First-principles data

Within MACE-MPA-0+D3(BJ) (machine-learned potential), CdHgZn2Se4 in P-42m is found to have a volume of 26 Å³ per atom.